First-principles data

1. tetragonal Bi$_{2}$O$_{2}$BrI [P4mm]: rev-vdW-DF2 lowest optical phonon at the zone centre (negative if imaginary) 54.74 cm⁻¹, mean lattice thermal conductivity at 300 K 2.866 W/(m K), lattice thermal conductivity across the c axis at 300 K 3.998 W/(m K), lattice thermal conductivity along the c axis at 300 K 0.602 W/(m K), mean lattice thermal conductivity at 300 K with a single isotope of each element 2.872 W/(m K)
2. tetragonal Sr$_{2}$CoO$_{2}$Cl$_{2}$ [I4/mmm]: GGA-PBEsol lowest optical phonon at the zone centre (negative if imaginary) -53.32 cm⁻¹
3. tetragonal HfPtPdCu [I$\bar{4}$m2], (001) biaxial strain, ε = +0.8%: GGA-PBEsol lowest optical phonon at the zone centre (negative if imaginary) 125.4 cm⁻¹
4. hexagonal AsSBr [P6$_{3}$mc]: rev-vdW-DF2 lowest optical phonon at the zone centre (negative if imaginary) 23.30 cm⁻¹
5. orthorhombic B$_{3}$NP$_{2}$ [Imm2]: MACE-MPA-0 (machine-learned potential) lowest optical phonon at the zone centre (negative if imaginary) 254.5 cm⁻¹
6. tetragonal LaLuCu$_{2}$O$_{2}$Se$_{2}$ [P4mm]: SevenNet-0 (machine-learned potential) lowest optical phonon at the zone centre (negative if imaginary) 39.71 cm⁻¹
7. tetragonal BaMg$_{2}$Cu$_{2}$ [I4/mmm], uniaxial strain ∥ [001]: +0.75%: r²SCAN lowest optical phonon at the zone centre (negative if imaginary) 94.89 cm⁻¹
8. hexagonal ScGa$_{2}$ [P6/mmm]: HSE lowest optical phonon at the zone centre (negative if imaginary) 67.33 cm⁻¹
9. tetragonal TiPd$_{2}$Sn [I4/mmm]: GGA-PBEsol lowest optical phonon at the zone centre (negative if imaginary) 110.1 cm⁻¹
10. CaGe [Cmcm], +3% biaxial strain in the (001) plane, other dimensions held: r²SCAN lowest optical phonon at the zone centre (negative if imaginary) 76.91 cm⁻¹
11. hexagonal Ag$_{2}$B [P6$_{3}$/mmc]: r²SCAN lowest optical phonon at the zone centre (negative if imaginary) 58.18 cm⁻¹
12. trigonal In$_{3}$P$_{2}$Sb [P3m1]: PET-OMAD-S (machine-learned potential) lowest optical phonon at the zone centre (negative if imaginary) 38.46 cm⁻¹, mean lattice thermal conductivity at 300 K 8.607 W/(m K), lattice thermal conductivity across the c axis at 300 K 9.802 W/(m K), lattice thermal conductivity along the c axis at 300 K 6.216 W/(m K), mean lattice thermal conductivity at 300 K with a single isotope of each element 8.632 W/(m K)